First-principles data

Formula & Space group & System & Method & Remark & Result \\
\hline
aqueous conversion of [Sr(C6H4O2)(H2O)6] (distorted dodecahedral, singlet, ligand bound by 2 phenolic O) to [Sr(C6H4O2)(H2O)7] (capped square antiprismatic, singlet, ligand bound by 2 phenolic O) & - & balanced by liquid water; ligand, in any protonation state: catecholate & ωB97M-V/SMD//B3LYP-D4 with no outer waters & not checked against measurements & ΔG° at 25 °C 3.7 kJ/mol \\
isolated neutral As–Os atom pair & - & lowest state found, E(AB) − E(A) − E(B) & scalar-relativistic r2SCAN & not checked against measurements; lacks spin-orbit coupling, which matters here & potential energy of interaction with the atoms 1 Å apart 192.0 eV; potential energy of interaction with the atoms 1.1 Å apart 120.1 eV; potential energy of interaction with the atoms 1.2 Å apart 74.61 eV; potential energy of interaction with the atoms 1.3 Å apart 46.11 eV; potential energy of interaction with the atoms 1.4 Å apart 27.52 eV; potential energy of interaction with the atoms 1.5 Å apart 15.12 eV \\
the gas-phase dissociation Si(nPr)Cl3 → SiCl3 + nPr & - & - & PBE0-D3(BJ)//ωB97X-D3(BJ) & not checked against measurements & bond dissociation energy (BDE) at 0 K 3.72 eV \\
reaction of NH3 with Si(OH)3–OSiH3 (model compound for SiO2) that cleaves the Si–O linkage in aqueous solution & - & explicit solvation by 3 further H2O, 1 mol dm⁻³ etchant, by an associative mechanism & DLPNO-CCSD(T)/CBS//B3LYP-D4 plus ωB97M-V/SMD solvation & this method missed its lab check; the change with temperature is unreliable & lg(k/s⁻¹) per bond from Eyring theory at 80 °C and c(etchant) = 1 mol/L -7.5 \\
amorphous SiO2 surface with 1.4 free OH/nm² & - & etch step (*O)3Si(OH) + HF(g) → (*O)2SiF(OH) + *OH (HF breaking the Si-O back bond), Si center with Si-O distances of 1.62, 1.63, 1.65 and 1.66 Å before reaction, 1.66 Å bond cleaved, 1.45 nm² simulation cell & rev-vdW-DF2//r2SCAN+rVV10 & not checked against measurements; one patch of a glass that a learned potential made; one site of one small amorphous model; the surface is metastable, as it has a lower form & adsorption energy ΔE_ads of the unreacted species (more negative = more strongly bound) -0.37 eV; E(product) − E(separated reactants) -1.68 eV; reaction energy at the most favourable site found (product relative to separated reactants) -1.77 eV \\
reaction Mo((CH3)3CNH)((CH3)3CN)(NH3)* → Mo((CH3)3CN)(NH3)* + (CH3)3CNH* on Mo/N-terminated β-Mo2N(001) & - & - & optB88-vdW//rev-vdW-DF2 & the same calculation in rev-vdW-DF2 missed its lab check; the program warned about an electronic state & activation barrier relative to the adsorbed reactant 1.12 eV \\
bare Cu(100) & - & ordered monolayer of the thiol C12H23F3S (R-SH → RS* + ½ H2, R = 12,12,12-trifluorododecyl), 3.16 molecules per nm², 1 per cell & r2SCAN+rVV10 on rev-vdW-DF2 geometries & not checked against measurements; without the metal adatoms that real thiolates bind & average reaction energy per adsorbate (uncoated surface and gas as reference, negative = favourable) -2.74 eV \\
gas-phase ion-pair formation e⁻ + InMe(OH2) → In(OH2)⁺ + CH3⁻ + e⁻ & - & - & CCSD(T)//ωB97X-D3(BJ) & not checked against measurements & 0 K thermochemical threshold energy 7.28 eV \\
AlCl2I adsorbed on Al/Co-terminated CoAl(110) & - & - & RPBE//rev-vdW-DF2 & the same calculation in rev-vdW-DF2 missed its lab check; a pose with a barely broken bond is lower; some starts fell apart, so it may be short-lived & Ead (negative = bound) -1.37 eV; formation energy taking Al(s), HCl(g), HI(g) and H2(g) as the reference states -4.18 eV \\
theta-Al2O3 & #12 & F–H defect pair (F_O–H_i), minimum-energy configuration at every charge state & DFT-HSE06 & the pair may not be bound; not checked against measurements & E(+2/0) - E_VBM 3.65 eV; shift per unit pressure of the (+2/0) defect level measured from the valence band edge, ET − EV 4 meV/GPa; pressure dependence of the (+2/0) level depth below EC, d(EC − ET)/dP 42 meV/GPa \\
HfO2 in the tetragonal P42/nmc structure with Er replacing 18.8% of the cations, charge-balanced by vacancies on 4.69% of the O sites & - & no applied stress, one SQS realization with cell contents Hf26Er6O61 & r2SCAN+rVV10 & not checked against measurements; the tetragonal cell is distorted, and is tetragonal only on average; nearer to cubic than to tetragonal & shortest axis of the pseudocubic unit cell 5.101 Å; intermediate pseudocubic lattice parameter 5.112 Å; longest pseudocubic axis 5.131 Å \\
RuAl & #221 & isolated [100] nanowire with a diameter of 0.95 nm, made, wire stoichiometry Al8Ru8, 16-atom 1D unit cell, axial current, 300 K, resolved by projection on spheres around the atoms & DFT-r2SCAN & magnetic here, unlike the bulk, perhaps spuriously; functionals differ widely on its moments & fraction of the ballistic conductance carried by undercoordinated atoms 77.0 % \\
AlMe3 adsorbed on Si(100)-(2×1), with one Br on each dimer atom & - & coverage 0.85 per nm², intact & rev-vdW-DF2//r2SCAN+rVV10 & not checked against measurements; at best metastable, as a reacted form is lower in r2SCAN+rVV10 & adsorption energy relative to half a TMA dimer in the gas phase 0.06 eV \\
slab model of the monoclinic HfO2 (111) surface (P21/c, free-standing, 5 cation layers) & - & with 5 adsorbed H2O per face in a 49 Å² surface unit cell & one-shot HSE06 on r2SCAN+rVV10 orbitals and geometries & the same calculation in r2SCAN+rVV10 missed its lab check & specific surface energy (mean of both faces, relative to the crystal and free H2O at 0 K) -0.28 J/m^2; [E(slab + n H2O) − E(bare slab) − n E(H2O)]/n -0.991 eV \\
TiN & #225 & V_Ti–Ar complex & PBEsol on rescaled r2SCAN geometries & not checked against measurements; the small cell strains the interstitial, raising its energy & log10 of the vacancy concentration per host atom required to trap 50% of the Ar at 100 °C -82.7; log10 of the vacancy concentration per host atom required to trap 50% of the Ar at 400 °C -45.3; log10 of the vacancy concentration per host atom required to trap 50% of the Ar at 800 °C -28.0 \\
low-density non-crystalline InGaZnO4 (mass density 5.24 g/cm³) & - & 15 O atoms (those within 4 Å of the defect) at an O vacancy holding one H (charge -1; as H on metal; the missing O was bonded to 2 In and 2 Zn; nearest metals In at 1.5 Å, In at 2.1 Å, Zn at 2.5 Å, Zn at 2.6 Å and Ga at 3.9 Å) & DFT-r2SCAN & not checked against measurements; a learned potential made the glass; metals trap two of the electrons, and in HSE06 such forms are almost never as stable as charge +1; without the cell's charged background, about 0.2 eV higher per unit of positive charge & initial-state contribution to the mean oxygen 1s binding-energy shift from the same atoms in the absence of the defect -0.19 eV \\
IrAl & #221 & suspended (110)-oriented film, 0.42 nm in thickness,, 2-layer slab & RPBE on rescaled r2SCAN geometries & - & density of states at the Fermi level 0.692 states/(eV atom) \\
2-atom Pd cluster on Ru(0001), with a full layer of H in fcc hollows & - & lowest-energy structure found, surface reactions included & RPBE & the same calculation in r2SCAN+rVV10 missed its lab check; it reacts with the surface, and a lower structure may well be missing; this method wrongly makes the bulk metal magnetic & energy per atom relative to the bulk metal 0.44 eV \\
the reaction MoO2Cl2(g) + 4 BH3(g) → Mo(s) + 2 BH2Cl(g) + 2 BH2OH(g) + H2(g) & - & - & r2SCAN+rVV10//rev-vdW-DF2 & this method missed its lab check, putting depositions too far uphill & reaction energy without zero-point or thermal corrections -4.39 eV; thermodynamic driving force as ΔG of reaction at 200 °C, each gas at 1 bar -4.14 eV; thermodynamic driving force as ΔG of reaction at 300 °C, each gas at 1 bar -4.13 eV; thermodynamic driving force as ΔG of reaction at 400 °C, each gas at 1 bar -4.12 eV \\
an isolated pair of neutral Si and Hg atoms & - & lowest electronic state found, relative to the separate atoms & scalar-relativistic Hartree-Fock & not checked against measurements & potential energy of interaction with the atoms 2 Å apart 2.040 eV; potential energy of interaction with the atoms 2.2 Å apart 0.771 eV; potential energy of interaction with the atoms 2.4 Å apart 0.222 eV \\
borophosphosilicate glass with three B and two P to 14 Si (modelled as Si28B6P4O75) & - & reaction B-O + HCl → B-Cl + H-O of one molecule with one B-O bond, at one 1.37 Å bond picked for a low transition state, with the attacked B bonded to 3 O, and the leaving O to 1 B and 1 Si at an angle of 118° to the bond & rev-vdW-DF2 on r2SCAN+rVV10 geometries & not checked against measurements; the glass is a bond-switching model & initial-state energy (molecule next to the bond) referenced to the free gas and the bare glass -0.50 eV \\
amorphous In-Zn oxide (In:Zn = 1:3) & - & Zn atom (bonded to 4 O at 1.99 to 2.01 Å), defect-free, quenched sample 2 & r2SCAN with semicore states & such values missed their lab check; a learned potential made the glass & zinc-67 quadrupolar coupling C_Q -13.8 MHz \\
P21/c Hf0.5Zr0.5O2 with 12.5% of the cations replaced by Lu and 12.5% by Nb & - & no applied stress, one SQS realization with cell contents Hf12Zr12Lu4Nb4O64 & DFT-HSE06 & not checked against measurements & shortest axis of the pseudocubic unit cell 5.141 Å; intermediate pseudocubic lattice parameter 5.188 Å; longest pseudocubic axis 5.323 Å \\
isolated neutral Ru–I atom pair & - & CM-frame energies, classical scattering off the repulsive wall of the lowest electronic state found & scalar-relativistic PBE0 & not checked against measurements & σMT(E = 100 eV) 5.44 Å²; σMT(E = 300 eV) 3.53 Å²; σMT(E = 1000 eV) 1.96 Å²; σMT(E = 3000 eV) 1.07 Å² \\